Computed values

With HSE06 with r2SCAN's spin-orbit shift, we obtain for 1L-PtSSe/1L-WS2 a calculated Eg(WS2) of 2.04 eV and a calculated Eg(PtSSe) of 2.11 eV. With r2SCAN, we obtain for Tb on a GaAs(100) substrate an interface energy per unit area of -3.97 J/m2. Calculations on the (001) facet of Zr4TiN5 in I4/m with r2SCAN yield a specific surface energy of 1.5 J/m2. Calculations on the interface of AlxGa1−xSb (x = 0.4375) with AlxGa1−xSb (x = 0.0625) on GaSb(001) with HSE06 with spin–orbit coupling yield an electron barrier from Al0.4375Ga0.5625Sb into Al0.0625Ga0.9375Sb of -0.318 eV, a hole barrier from Al0.4375Ga0.5625Sb into Al0.0625Ga0.9375Sb of -0.161 eV, a calculated Eg(Al0.4375Ga0.5625Sb) of 1.12 eV and a calculated Eg(Al0.0625Ga0.9375Sb) of 0.640 eV. Calculations on SnO2(101) with a Nb2O5(100) overlayer with r2SCAN+rVV10 yield a work of separation per unit area of 3.23 J/m2, a shortest film–substrate distance of 2.06 angstrom and an interfacial dipole of -0.00533 eV. Calculations on Im-3m Ta(110) on I41/amd TiO2(101) with r2SCAN+rVV10 with HSE06 band edges (remark: this method failed a lab check: a barrier's change between two metals on one substrate) yield an n-type Schottky barrier of 0.144 eV and a p-type Schottky barrier of 3.45 eV. With r2SCAN+rVV10 with HSE06 band edges, we obtain for the HfS2(0001)/WSe2(0001) interface, lattice match 2 a hole barrier from HfS2 into WSe2 of -1.68 eV and an electron barrier from WSe2 into HfS2 of -1.25 eV. With r2SCAN+rVV10 with HSE06 band edges, we obtain for 1L-Ca(OH)2/1L-MoS2 (remark: this method failed a lab check: barrier for holes) a hole barrier from MoS2 into Ca(OH)2 of -0.0810 eV.